The initial uptake of tricarbonyl(2,3-dimethylbutadiene)ruthenium after the inhibitor aniline (100 Pa; a layer with a one-molecule gap in each cell wherever it stays) on bare TiN(100) versus amorphous Si3N4 with 4.3 NH2 and 4.3 NH per nm² (precursor at 10 Pa) was studied in transition-state theory on r2SCAN+rVV10 (no better than guessing on published processes) (remark: this method missed its lab check on sticking probabilities; first steps on ideal surfaces, not a film's selectivity; one patch of a glass that a learned potential made; the limits are for a further step that takes 1 s or no time; the slab has a lower form; this approach missed its lab check on selectivity; uptake on TiN(100) is rough), where its lower-bound estimate of the decadic logarithm of the uptake-rate ratio of TiN(100) to Si3N4 at 150 °C equals -10.6, its lower-bound estimate of the decadic logarithm of the uptake-rate ratio of TiN(100) to Si3N4 at 250 °C equals -9.3, its lower-bound estimate of the decadic logarithm of the uptake-rate ratio of TiN(100) to Si3N4 at 350 °C equals -8.2, its upper limit of log10 of the uptake rate on TiN(100) over that on Si3N4 at 150 °C equals 2.3, its upper limit of log10 of the uptake rate on TiN(100) over that on Si3N4 at 250 °C equals 1.4 and its upper limit of log10 of the uptake rate on TiN(100) over that on Si3N4 at 350 °C equals 0.8.